According to r²SCAN+D3, amorphous gallium-arsenic-selenium-sulfur (9 at.% Ga, 24 at.% As, 11.4 at.% Se and 55.6 at.% S) (remark: a learned potential made the glass) has a formation energy of -0.150 eV/atom. At the r2SCAN meta-GGA level, amorphous Hf70Al24Ti6 oxide (remark: a learned potential made the glass) shows a static dielectric constant of 17.1. According to r²SCAN with HSE06's shift, amorphous HZO (Hf:Zr = 60:40) (remark: a learned potential made the glass) has a calculated Tauc gap of 5.20 eV and a refractive index at 633 nm of 2.145. At the r2SCAN meta-GGA level, amorphous cobalt-zirconium (87 at.% Co and 13 at.% Zr) (remark: a learned potential made the glass) shows a density of 8.505 g/cm³, a mean coordination of 12.5, a mean bond length of 2.595 Å and a formation energy of -0.00481 eV/atom. At the r²SCAN with HSE06's shift level, amorphous Hf18.5Y12.7La5.1O63.7 (remark: a learned potential made the glass) shows a calculated Tauc gap of 5.49 eV and a refractive index at 633 nm of 2.029. At the r²SCAN with HSE06's shift level, amorphous Si38.3Sr2.4O19.5N39.7 (remark: a learned potential made the glass) shows a calculated Tauc gap of 4.95 eV and a refractive index at 633 nm of 1.868. According to r2SCAN meta-GGA, amorphous La37.6Si2O60.4 (remark: a learned potential made the glass) has a static dielectric constant of 26.3. According to r2SCAN meta-GGA, amorphous La90Al10 oxide (remark: a learned potential made the glass) has a static dielectric constant of 25.3. According to r²SCAN+rVV10, amorphous Al53Si27Ba20 oxide (remark: a learned potential made the glass) has a density of 3.361 g/cm³, a Young's modulus of 74.1 GPa, a mean coordination of the cations of 4.82, a mean bond length of 2.085 Å and a formation energy of -3.20 eV/atom. At the r2SCAN meta-GGA level, amorphous Al19.7Ca15.9Si6.3O58.1 (remark: a learned potential made the glass) shows a static dielectric constant of 9.42. According to r²SCAN+rVV10, amorphous Si22Te58S20 (remark: a learned potential made the glass) has a density of 4.232 g/cm³, a Young's modulus of 15.6 GPa, a mean coordination of 2.46, a mean bond length of 2.479 Å and a formation energy of -0.141 eV/atom. At the r²SCAN+rVV10 level, amorphous Sn18.3Zn11.3W5.6O64.8 (remark: a learned potential made the glass) shows a density of 6.293 g/cm³, a Young's modulus of 86.8 GPa, a mean coordination of the cations of 5.20, a mean bond length of 2.007 Å and a formation energy of -1.81 eV/atom. At the r2SCAN meta-GGA level, amorphous germanium-tellurium-selenium-sulfur (14 at.% Ge, 14 at.% Te, 58 at.% Se and 14 at.% S) (remark: a learned potential made the glass) shows a static dielectric constant of 10.3. According to r²SCAN with HSE06's shift, amorphous Ge19Te44S37 (remark: a learned potential made the glass; this method failed a lab check: Tauc gap, between like materials) has a calculated Tauc gap of 0.885 eV. At the r²SCAN+rVV10 level, amorphous Sn37Al25In21W17 oxide (remark: a learned potential made the glass) shows a density of 6.036 g/cm³, a Young's modulus of 109 GPa, a mean coordination of the cations of 5.40, a mean bond length of 1.994 Å and a formation energy of -2.17 eV/atom. According to r2SCAN meta-GGA, amorphous Fe81B14Si5 (remark: a learned potential made the glass) has a density of 7.260 g/cm³, a mean coordination of 12.2, a mean bond length of 2.498 Å and a formation energy of 0.0188 eV/atom. According to r2SCAN meta-GGA, amorphous Si0.46C0.28N0.26:H (50 at.% H, mass density 1.844 g cm⁻³) (remark: a learned potential made the glass) has a static dielectric constant of 5.18. At the r2SCAN meta-GGA level, amorphous La45Hf30Al18Zr7 oxide (remark: a learned potential made the glass) shows a static dielectric constant of 21.4. According to r²SCAN with HSE06's shift, amorphous Ta20Hf8.5La1.8O69.7 (remark: a learned potential made the glass) has a calculated Tauc gap of 4.75 eV and a refractive index at 633 nm of 2.101. According to r2SCAN meta-GGA, amorphous Si0.534C0.318N0.148:H (12 at.% H, mass density 2.690 g cm⁻³) (remark: a learned potential made the glass) has a static dielectric constant of 10.5. At the r2SCAN meta-GGA level, amorphous tungsten-zirconium (76 at.% W and 24 at.% Zr) (remark: a learned potential made the glass) shows a density of 14.91 g/cm³, a mean coordination of 12.7, a mean bond length of 2.960 Å and a formation energy of 0.329 eV/atom. According to r²SCAN+rVV10, amorphous In85Sn9Ga6 oxide (remark: a learned potential made the glass) has a density of 6.774 g/cm³, a Young's modulus of 109 GPa, a mean coordination of the cations of 5.65, a mean bond length of 2.140 Å and a formation energy of -1.79 eV/atom. At the r²SCAN+rVV10 level, amorphous Sn19.9Zn6.9Si6.5Al2.9O63.9 (remark: a learned potential made the glass) shows a density of 5.467 g/cm³, a Young's modulus of 114 GPa, a mean coordination of the cations of 5.14, a mean bond length of 1.975 Å and a formation energy of -2.05 eV/atom. At the r²SCAN with HSE06's shift level, amorphous Ga14.8In13.1Zn9Hf4.1O59 (remark: a learned potential made the glass) shows a refractive index at 633 nm of 2.017.